Computed values

r²SCAN+rVV10 predicts that Ag2Au4S3 [Pnn2, no. 34] has a ΔHf of -0.08 eV/atom.
r²SCAN+rVV10 predicts that boron oxide [P21, no. 4] has a ΔHf of -2.53 eV/atom. In the lab, B2O3 (phase not stated) shows a formation enthalpy of -1273.5 kJ/mol (298.15 K).
r²SCAN+U+rVV10 gives VTcBr6 [P31m, no. 157] a ΔHf of -0.84 eV/atom.
r2SCAN meta-GGA predicts that Ho6Rh2Au [P-6] has a ΔHf of -0.66 eV/atom.